Calculated properties

- tin(IV) sulfide, atomically thin sheet, two layers, parallel, S over Sn: optB88-vdW electron affinity χ 5.69 eV
- ordered In0.5Ga0.5S, atomically thin sheet, two layers, parallel, S over S: DFT-LDA (remark: doubtful) electron affinity χ 5.08 eV
- WS2, sheet: optB88-vdW electron affinity χ 4.14 eV
- cadmium(II) chloride, atomically thin sheet, two layers, parallel, Cl over Cl: DFT-LDA electron affinity χ 4.28 eV